r²SCAN gives NaGaSe2 [P-3m1] a lattice contribution to the c-axis thermal conductivity at 300 K of 1.404 W/(m K).